Simulation summary

Crystal	Space group	Case	Functional	Remark	Energy of substitution [eV]
tetragonal Ca1 Ga3 Rh1	I4mm	Al_Ga (8-fold site), sublattice concentration 1/15	DFT-PBEsol	-	-0.13
Chevrel-phase Mo3Se4	-	N_Se (3-fold site), sublattice concentration 1/16	DFT-r2SCAN	-	1.26
HfGeSe	P4/nmm	Br substituting for Se, 1 in 16	DFT-PBEsol	doubtful	0.97
CaNi3Si2	P6/mmm	Zn substituting for Si, 1 in 12	BEEF-vdW	doubtful: it includes the strain energy of another functional's geometry	0.69
HfTiGe	P4/nmm	Nb substituting for Hf, 1 in 8	optB88-vdW	doubtful: it includes the strain energy of another functional's geometry	0.50
orthorhombic Ge1 O8 Zr3	Fmm2	H_O (4-fold site), sublattice concentration 1/16	TM	doubtful: it includes the strain energy of another functional's geometry	5.36
triclinic Hf3 S3 Se5 Zr1	P1	Cl_Se (site 1 of 5), sublattice concentration 1/10	rev-vdW-DF2	-	-0.71
MgI2	P3m1	Te substituting for I (site 3 of 6), 1 in 24	HSE06+D3(BJ)	doubtful: it includes the strain energy of another functional's geometry	2.75
monoclinic Cd1 In4 S1 Sb4	Cm	Ge_Sb (site 4 of 4), sublattice concentration 1/12	DFT-HSE06	doubtful: it includes the strain energy of another functional's geometry	1.31
tetragonal Al3 Co1 Rh1 Ru1	P4mm	Ge_Al (next to 4 Rh and 4 Ru), sublattice concentration 1/12	DFT-r2SCAN	-	1.06
hexagonal Fe6 Mg1 P4	P-6m2	O_P (6-fold site), sublattice concentration 1/12	DFT-PBEsol	-	1.08
monoclinic Co2 Ni4 Pt3	C2/m	Mn_Pt (next to 3 Co, 7 Ni and 2 Pt), sublattice concentration 1/12	DFT-PBEsol	-	0.14
monoclinic As1 Bi1 Sc4 Se2	P2/m	S_Se (site 2 of 2), sublattice concentration 1/8	vdW-DF-cx	doubtful: it includes the strain energy of another functional's geometry	-0.93
Ga6PAs3Sb2	C2	Cd substituting for Ga (next to 2 As, 1 P and 1 Sb), 1 in 24	DFT-PBEsol	doubtful	0.79
monoclinic O4 Rh1 Ta1	P2/c	Ir_Rh, sublattice concentration 1/4	DFT-r2SCAN	-	0.78
cubic Hf6 N1 Zr2	Fm-3m	Pb_Hf, sublattice concentration 1/24	r2SCAN+SOC	doubtful: it includes the strain energy of another functional's geometry	0.40